HSE06 gives Sn2IrO6 (P42/mnm) a theoretical least direct gap of 1.72 eV.